α-silver orthovanadate, (11-1) surface, atoms: as cut, against: SiC / band alignment (HSE06, as a correction to r2SCAN) / barrier for electrons from cubic SiC by HSE06 0.77 eV / barrier for holes from cubic SiC by HSE06 -0.64 eV / limiting barrier from cubic SiC by HSE06 -0.64 eV
monoclinic scandium niobate [C2/c], (010) surface / band alignment (HSE06, as a correction to r2SCAN) / barrier for electrons from cubic SiC by HSE06 0.27 eV / barrier for holes from cubic SiC by HSE06 2.43 eV / limiting barrier from cubic SiC by HSE06 at the most stable face 0.27 eV
monoclinic indium tantalate [C2/c], (010) surface / band alignment (HSE06, as a correction to r2SCAN) / barrier for electrons from cubic SiC by HSE06 0.14 eV / barrier for holes from cubic SiC by HSE06 2.23 eV / limiting barrier from cubic SiC by HSE06 at the most stable face 0.14 eV